[r²SCAN] AlPd3 [Pm-3m, #221]: cell volume per atom = 14.5 A^3/atom
[PBEsol] Cs2MgIBr3 [Immm], at 1.5 GPa: cell volume per atom = 35.9 A^3/atom